compound, system, functional, remark, ¹⁷O C_Q [MHz]
low-density non-crystalline InGaZnO4 (mass density 4.75 g/cm³), "O atom (bonded to 2 In, 1 Ga and 1 Zn; 3.34 Å from the defect) at an O vacancy (charge +2; the missing O was bonded to 1 In and 2 Ga; nearest metals In at 2.5 Å, Ga at 2.6 Å, Ga at 2.8 Å, Zn at 3.3 Å and Zn at 3.3 Å)", LAK on r2SCAN geometries, "such values missed their lab check; a learned potential made the glass; the sign means little, as η is near 1", 3.44